[r²SCAN] ZnCdSnGeAs4 (#1): energy relative to the composition-weighted average of ZnCdGe2As4 and ZnCdSn2As4 in their P1 forms = 6.996 meV atom⁻¹
[PBEsol] Zn3Cd3Sn5GeAs12 (P1): energy relative to the composition-weighted average of ZnCdGe2As4 and ZnCdSn2As4 in their P1 forms = 3.900 meV atom⁻¹